Computed values

Q: What does DFT (r2SCAN) give for the (100) surface of Ti6InBi [Pm-3]?
A: The surface energy γ is 1.54 J m-2.

Q: What does DFT (r2SCAN) give for the (3 0 -1) surface plane of monoclinic Lu12Sb3AsO28 [C2/m, #12]?
A: The surface energy γ is 1.07 J m-2.

Task: estimate the r2SCAN+rVV10 result for the (3 1 -1) surface plane of monoclinic ordered CdGeSb0.5As1.5 [C2, #5].
Answer: surface energy γ 0.68 J m-2

Task: estimate the DFT (r2SCAN) result for the (1 2 0) surface plane of orthorhombic La3Pd5Si [Imma, #74].
Answer: surface energy γ 1.06 J m-2